First-principles data

orthorhombic intermetallic Ni2Rh [Immm] was studied in DFT-r2SCAN, where its maximum magnetic moment on an individual atom equals 0.93 μ_B, its net magnetization equals 0.86 T, its magnitude of the spin polarisation P at the Fermi energy equals 55 % and its energetic preference for ferromagnetism over the lowest-lying alternative ordering equals 84 meV per magnetic atom. Within HSEsol, orthorhombic Ho8Cr7O28(NO4) [I222] (remark: 4f moments left out; the magnetic order is undecided) is found to have a maximum magnetic moment on an individual atom of 0.76 μ_B, a net magnetization of 0.14 T and an energetic preference for ferromagnetism over the lowest-lying alternative ordering of 1 meV per magnetic atom. Within r²SCAN+U, orthorhombic potassium sodium iron oxide (KNa2FeO3) [Pnma] is found to have a maximum magnetic moment on an individual atom of 3.65 μ_B, a net magnetization of 0.00 T and an energetic preference for ferromagnetism over the lowest-lying alternative ordering of -164 meV per magnetic atom. Within DFT-r2SCAN, orthorhombic lanthanum nickel oxide (La9Ni5O19) [Fmm2] (remark: the magnetic order is undecided) is found to have a maximum magnetic moment on an individual atom of 1.52 μ_B, a net magnetization of 0.02 T and an energetic preference for ferromagnetism over the lowest-lying alternative ordering of -48 meV per magnetic atom. monoclinic yttrium rhodium silicide (Y2RhSi2) [C2/m] was studied in r²SCAN+rVV10, where its maximum magnetic moment on an individual atom equals 0.17 μ_B, its net magnetization equals 0.07 T and its magnitude of the spin polarisation P at the Fermi energy equals 29 %. Experimentally, MnRh (tetragonal CuAu (L1_0) type, P4/mmm) has an ordered moment of 2.3 μB (for Mn, 77 K, neutron diffraction). Within DFT-r2SCAN, cubic intermetallic MnRh [Pm-3m] (remark: the magnetic order is undecided) is found to have a maximum magnetic moment on an individual atom of 3.90 μ_B, a net magnetization of 0.00 T, a magnitude of the spin polarisation P at the Fermi energy of 0.00 % and an energetic preference for ferromagnetism over the lowest-lying alternative ordering of -1 meV per magnetic atom. Within r²SCAN0, trigonal Sr24Hf5SbO36 [P-3] (remark: the magnetic order is undecided) is found to have a maximum magnetic moment on an individual atom of 0.16 μ_B and a net magnetization of 0.01 T. Within r²SCAN+rVV10, KCa8Mn15Sb16 [Cm] (remark: the magnetic order is undecided) is found to have a maximum magnetic moment on an individual atom of 4.33 μ_B, a net magnetization of 0.06 T, a magnitude of the spin polarisation P at the Fermi energy of 23 % and an energetic preference for ferromagnetism over the lowest-lying alternative ordering of -198 meV per magnetic atom. Within r²SCAN+rVV10, rhombohedral Na3GdI3Cl3 [R3] (remark: the magnetic order is undecided) is found to have a maximum magnetic moment on an individual atom of 6.95 μ_B, a net magnetization of 0.26 T and an energetic preference for ferromagnetism over the lowest-lying alternative ordering of 0.0 meV per magnetic atom. Within DFT-r2SCAN, LaGd3 [P63/mmc] is found to have a maximum magnetic moment on an individual atom of 7.61 μ_B, a net magnetization of 2.02 T, a magnitude of the spin polarisation P at the Fermi energy of 22 % and an energetic preference for ferromagnetism over the lowest-lying alternative ordering of 7 meV per magnetic atom. orthorhombic tungsten(V) oxide [Cmmm] was studied in DFT-r2SCAN, where its maximum magnetic moment on an individual atom equals 0.18 μ_B, its net magnetization equals 0.00 T, its magnitude of the spin polarisation P at the Fermi energy equals 0.00 % and its energetic preference for ferromagnetism over the lowest-lying alternative ordering equals -16 meV per magnetic atom. Within r²SCAN+U+rVV10, trigonal nickel chromium oxide (Ni7CrO16) [P-3m1] (remark: the magnetic order is undecided) is found to have a maximum magnetic moment on an individual atom of 1.68 μ_B, a net magnetization of 0.10 T and an energetic preference for ferromagnetism over the lowest-lying alternative ordering of 0.0 meV per magnetic atom.